Zr2NbTe6 (space group C2/m) by vdW-DF2 => average volume per atom 34.5 Å3/atom
W3OsS4 (space group P-1) by GGA-PBEsol => average volume per atom 15.6 Å3/atom
scheelite SrWO4 by GGA-PBEsol => average volume per atom 14.5 Å3/atom
Pb3Sn2S3Se2 (space group I4mm) by HSE => average volume per atom 27.3 Å3/atom
TlAlPo2 (space group I4/mcm) by r²SCAN => average volume per atom 34.0 Å3/atom
AlGaTe2 (space group Cm) by rVV10 (remark: doubtful: it relaxed to a cell whose proportions differ from the given one's by over 8%) => average volume per atom 31.9 Å3/atom
Ba2TiSnO6 (space group Fm-3m) by AM05 => average volume per atom 13.3 Å3/atom
Hg3ZnS4 (space group Cm) by MACE-MPA-0 (machine-learned potential) => average volume per atom 25.2 Å3/atom